Task: estimate the DFT-PBEsol result for the coincidence interface of RuAl(110) with Al-terminated α-Al2O3(0001) (lattices matched 8:5 by surface cells, in-plane rotation 0°, Al2O3 lattice strained to fit by 2.3% and 0.3%) (remark: not checked against measurements; an idealized interface; a lower structure may exist; the conductor's atoms have changed the termination; the interface was relaxed in a higher electronic state; its electronic or magnetic state is unsure).
Answer: work of cleaving inside the RuAl, leaving its interfacial layer attached 4.59 J/m2